First-principles data

monoclinic Cd3Zn2TeSe4(100) surface (Cm, #8) by r2SCAN+rVV10 -> semilocal ionisation energy 5.71 eV, semilocal electron affinity 4.59 eV